Simulation summary

Calculations on NbBSe in #166 with PBEsol+DMFT yield a calculated band gap of 0.00 eV.